Computed values

Calculations on MoPt2-type Pt2V ((010) biaxial strain, ε = -1.5%) with MEAM (force field) yield a frequency of the lowest Γ-point optical mode (negative values denote imaginary frequencies) of 112.2 1/cm. Calculations on TaCs3O2S2 [Imm2] with PBEsol yield a frequency of the lowest Γ-point optical mode (negative values denote imaginary frequencies) of 41.12 1/cm, an average ε∞ of 2.970 and a mean long-wavelength refractive index of 1.723.